With r2SCAN50, we obtain for Cs₂AgAuTe₂ (space group P-6m2, hexagonal) (-0.5% strain applied along the [0001] axis) a calculated band gap E_g of 2.66 eV. With HSE06, we obtain for AlGaAsSb (space group R3m) a calculated band gap E_g of 0.17 eV.